Calculated properties

1. LaScO3 in P21/m: r2SCAN (remark: doubtful) hole mass (harmonic mean over directions) 2.236 m_e
2. Y2SSe2 in Immm: PBEsol hole mass (harmonic mean over directions) 0.385 m_e, shear modulus (Hill average) 26.03 GPa, Young's modulus (Hill average) 65.99 GPa, Poisson's ratio (Hill average) 0.268, longitudinal speed of sound in a polycrystal 4.245 km/s